DFT results

r²SCAN predicts that NiCuGa4 (space group I4/mcm) has a shear elastic modulus of 29.5 GPa, a Young's modulus of 81.2 GPa, a ν of 0.38, a mass density of 7.62 g cm⁻³, a B of 109 GPa and a universal anisotropy of 0.33.
r²SCAN predicts that Sc2RuAl3 (space group R-3m) has a shear elastic modulus of 78.3 GPa, a Young's modulus of 193 GPa, a ν of 0.23, a mass density of 4.40 g cm⁻³, a B of 121 GPa and a universal anisotropy of 0.19.